1. reaction [Ta(C6H4O2)2(OH)(H2O)2](aq) ⇌ [Ta(C6H4O2)2(OH)2]⁻(aq) + H2O + H⁺(aq), ligand, in any protonation state: catecholate: r2SCAN-D4/SMD//B3LYP-D4 with no outer waters and a literature proton hydration energy (remark: the same calculation in ωB97M-V/SMD missed its lab check; the method's mean absolute error on like measurements is 4.0 log units) acidity constant pK_a at 25 °C -3.3
2. ZrO2(-111) (monoclinic, fluorinated surface, 18.0 F/nm²), reaction ZrH2* + F* + SiH4(g) → ZrH3* + SiH3F(g) at a top Zr atom (originally bonded to 6 F; already out on the surface, 6.4 Å from its lattice site), 1.33 nm² cell of a rebuilt version of the surface: RPBE//r2SCAN+rVV10 (remark: not checked against measurements; includes a rearrangement of the surface; the surface has many rebuilt forms, and lower ones may exist; the surface is metastable, as it has a lower form) ΔE_uptake of the ligand 0.37 eV
3. GeSe glass, one N2 molecule: PBE0-D3(BJ) on r2SCAN+rVV10 geometries (remark: not checked against measurements; a learned potential made the glass; in some cells a lower path may be missing, or the top is approximate, as no saddle converged, or the barrier is only a lower bound for its path) energy barrier for permeation from the gas phase to the highest saddle point on the most favourable path through the glass, median across 5 simulation cells 1.42 eV, activation energy for diffusion, from the most stable site to the top of the easiest path through the glass (median of 5 cells) 1.61 eV
4. interstitial H in amorphous In-Sn-Zn oxide (In:Sn:Zn = 1:1:1), 150-atom sample no. 6: HSE06 (remark: a learned potential made the glass; not checked against measurements; the RPA puts such levels lower in energy) level depth EC − ε(+1/-1) with each charge at its own most stable site (charge -1 limited to the hydride form) -1.37 eV, defect level +1/-1 below EC (positive = below the CBM), with each charge state at its minimum-energy site -0.86 eV
5. amorphous ternary oxide containing gallium and zinc in a mole ratio of 1 to 2, O atom (bonded to 1 Ga and 3 Zn; 2.90 Å from the defect) at an O vacancy (charge +2; the missing O was bonded to 1 Ga and 3 Zn; nearest metals Zn at 2.5 Å, Zn at 2.7 Å, Zn at 2.8 Å, Zn at 2.9 Å and Ga at 3.0 Å): r2SCAN (remark: such values missed their lab check; a learned potential made the glass; includes a lasting rearrangement of the glass) C_Q(¹⁷O) -2.54 MHz, quadrupole asymmetry parameter η 0.69
6. Ti-N bond-breaking reaction in wet etching of an oxidized titanium nitride surface (modeled as the cluster TiF3-NHTi(OH)3) by aqueous OH⁻, hydrolysis reaction, 3 additional explicit waters, etchant concentration 1 mol/L: r2SCAN-D4/SMD//B3LYP-D4 (remark: this method missed its lab check; the change with temperature is unreliable; rough, as its top isn't a saddle; the metal has fewer neighbors than in many solids, so may react far more easily than its film; the metal may hold too few waters; ωB97M-V's barriers on metals are below measured ones; forms with a further bridge, which can be much lower, were left out) log10 of the per-bond transition state theory rate in s⁻¹ at 80 °C in 1 M etchant 9.4
7. Sb adatom on Al(100): r2SCAN+rVV10 minimum adatom–Al distance in the ground-state adsorption geometry 2.78 Å, elevation above the unadsorbed surface's outermost atom at the energetically lowest site 1.84 Å, Bader charge in the most favourable adsorption site -1.35 e, Hirshfeld spin moment (absolute value) of the adsorbed atom at its global-minimum adsorption site 0.00 μB
8. pristine tantalum (110) substrate, C atom (in C2H5Ga; bonded to 2 H, C and Ga) of reacted GaEt3 (split into C2H5Ga (on Ta), C2H5 (on Ta), C2H4 (on Ta) and H (on Ta)), coverage 0.81 × 10¹⁴ cm⁻²: RPBE ΔSCF on r2SCAN+rVV10 geometries (remark: its lab check passed, but had no case like this; other products may be lower; a charge-transfer final state, so the main line may lie higher) binding energy of the C 1s photoemission line (zero at the Fermi level, calibrated using one measured line) 283.93 eV
9. non-crystalline Al2O3 carrying 7.2 fluorine atoms per nm² of surface, surface O atom (bonded to 3 Al; 2.4 Å below the adsorbate-free surface's top heavy atom) beside intact adsorbed MgCp2, coverage 0.90 × 10¹⁴ cm⁻²: HSE06 ΔSCF on r2SCAN+rVV10 geometries (remark: its lab check passed, but had no case like this; one small patch, and a learned potential made the glass; the surface is metastable, as it has a lower form; partly dissociated, with a bond stretched by over 18%; a bond of the surface opens) BE(O 1s) relative to E_vac of the surface prior to adsorption (single-line experimental calibration) 537.71 eV, O 1s binding energy shift relative to the substrate peak 0.00 eV
10. ZnSe (F-43m) with Al on 6.25% of the Zn sites (1.4×10²¹ cm⁻³), periodic array of neutral dopants, at the undoped r2SCAN lattice, no spin-orbit coupling: TASK on r2SCAN geometries (remark: not checked against measurements) v_doped/v_undoped (band velocity at the Fermi surface, supercell folding corrected) 1, Bloch spectral weight of the unfolded band at the Fermi level EF 98 %, Al-projected weight of the band at EF 3.7 %, pre-doping band weight on the replaced atom at EF 3.5 %
11. ZnF2(110) facet, reaction Zn(CH3COO)2* → Zn vacancy + Zn(CH3COO)2(g) at a top Zn atom (originally bonded to 5 F), surface unit cell of 1.65 nm²: rev-vdW-DF2//r2SCAN+rVV10 (remark: not checked against measurements; a state may be metastable) etch product desorption energy 3.49 eV
12. MgSiO3 glass, one triplet O2 molecule, at one cell's bottleneck, in a ring of 2 Mg, 4 Si and 6 O atoms, centred 1.97 Å from the nearest atom of the undisturbed glass, closest contact O to O 2.25 Å: rev-vdW-DF2 on r2SCAN+rVV10 geometries (remark: not checked against measurements; a learned potential made the glass; bonds of the glass change; the search can miss sites where the gas takes an electron or reacts; a lower path may be missing) permeation barrier (highest point on the lowest-barrier path through the glass, relative to the free gas) 2.76 eV, diffusion barrier (highest point on the lowest-barrier path through the glass, relative to the lowest-energy site) 2.28 eV
13. pristine (100) facet of Cu, ordered monolayer of the carboxylic acid C13H10O2 (R-COOH → RCOO* + ½ H2, R = biphenyl-4-yl), 3.94 × 10¹⁴ molecules/cm², 2 per cell: optB88-vdW on rev-vdW-DF2 geometries (remark: this kind of calculation missed its lab check; such changes were mostly too negative; noisy by about 0.05 eV) work function difference (coated minus uncoated) -1.39 eV
14. gaseous Ni(CO)2(NCMe), name: (acetonitrile)dicarbonylnickel: r2SCAN-D4//ωB97X-D3(BJ) (remark: not checked against measurements; the ion may have a lower form) AEA 0.63 eV
15. H interstitial at the SiO2/Si0.75Ge0.25(110) interface (Si0.75Ge0.25 strained to Si), 9.4 Å deep in Si0.75Ge0.25 (interface 2), coordination 1 Ge + 1 Si in charge state +1, 1 Si in charge state -1: HSE06 (remark: one site in one model; includes a wider rearrangement of the stack; its depth differs with its charge; this method missed its lab check; includes rebonding) configuration coordinate displacement ΔQ for the +1/-1 transition 23.9 amu^½ Å
16. the gas-phase ion-pair formation e⁻ + AsH(OiPr)2 → As(OiPr)2⁺ + H⁻ + e⁻: ωB97M-V//ωB97X-D3(BJ) (remark: not checked against measurements) 0 K thermochemical limit for the reaction 8.69 eV
17. Zn_6 supported on the 0.5 ML (2×1) phase of O chemisorbed in the threefold hollows of Mo(110), most stable cluster geometry obtained, surface reaction not included: PBEsol (remark: the same calculation in r2SCAN+rVV10 missed its lab check; a larger cell may hold a lower, longer shape; rests on an intact structure that is metastable against reacting with the surface; the flat form isn't level) energy required to break up into separate 4- and 2-atom clusters on the surface 0.39 eV
18. m-HfO2, defect pair of Hf-site La and O-site C, charge -2, spin 1/2, on the O site with 4 Hf at a mean 2.20 Å, about C1 symmetry, nucleus: O with 3 Hf at 2.03 to 2.10 Å, 2.84 Å from the atom with the most spin: PBEsol on HSE06 geometries ¹⁷O isotropic hyperfine coupling constant -4.97 MHz, uniaxial hyperfine constant b of the oxygen-17 nucleus (A∥ = a + 2b) -2.20 MHz, ¹⁷O nuclear quadrupole coupling e²Qq/h -0.53 MHz, atomic spin population (Voronoi partitioning) 0.016 electrons
19. rutile GeO2 (P42/mnm) with Ta at 4.17% of the Ge positions and a dopant density of 1.5 × 10²¹ /cm³, non-SOC calculation, ordered array of neutral impurities, host at its undoped r2SCAN lattice constants: LAK on r2SCAN geometries (remark: not checked against measurements) conduction band velocity normalized to the undoped band's at the level one electron per dopant would reach (corrected for the dopant array's band folding) 0.94, unfolded conduction-band spectral weight at the Fermi level expected for one electron per dopant 95 %, fraction of conduction-band weight on tantalum at the level one electron per dopant would fill to 0.7 %, replaced-atom character of the undoped conduction band at the energy corresponding to a filling of one electron per dopant 2.4 %
20. (W, N) co-doped rutile TiO2 with 1 W replacing Ti and 2 N replacing O in 16 formula units, minimum-energy configuration among those tried, full stress relaxation, space group 42 (Fmm2): DD-PBE0 on r2SCAN+rVV10 geometries (remark: not checked against measurements) theoretical bandgap 2.8 eV
21. fully H-terminated diamond (111), i.e. one H atop each top-layer C, ordered monolayer of the alkyne C14H26 (C-H* + R-C≡CH → C-CH=CHR*, R = dodecyl), 4.56 × 10¹⁴ molecules/cm², 1 per cell: optB88-vdW on rev-vdW-DF2 geometries (remark: this kind of calculation missed its lab check; such changes were mostly too negative) ΔWF upon coating (vacuum-level offset, band bending not included) -0.41 eV
22. inward transport of O at the Si-terminated hexagonal MoSi2(10-11) surface, 5.6 oxygen adatoms per square nanometer (4 per cell), all left on the surface but the most weakly bound, which moves from its best surface site to its best buried site no deeper than 2.15 Å: r2SCAN+rVV10 on rescaled rev-vdW-DF2 geometries (remark: not checked against measurements; the saddle leads to a state with a displaced host atom) overall barrier height excluding zero-point energy 2.11 eV
23. zinc blende BAs, Ta in an interstitial position, minimum-energy geometry along the jump path: r2SCAN (remark: not checked against measurements) lowest eigenvalue of the elastic dipole tensor in charge state +1, with the Fermi level at the VBM (positive for lattice expansion) 12.4 eV, elastic dipole tensor, middle principal component, q = +1, EF at VBM, positive if the defect expands the lattice 12.4 eV, largest eigenvalue of the defect force-dipole tensor at charge +1, with the Fermi level at the valence band edge (positive when the defect expands the lattice) 40.0 eV
24. gaseous Nb(NtBu)F3, name: (tert-butylimido)trifluoroniobium: binary-encounter-Bethe (BEB) theory on G0W0 levels//ωB97X-D3(BJ) (remark: not checked against measurements) total electron impact ionisation cross-section at 12 eV 0.313 Å², total electron impact ionisation cross-section at 15 eV 1.52 Å², total electron impact ionisation cross-section at 20 eV 5.75 Å², total electron impact ionisation cross-section at 30 eV 12.4 Å², total electron impact ionisation cross-section at 50 eV 18.4 Å², total electron impact ionisation cross-section at 70 eV 20.3 Å²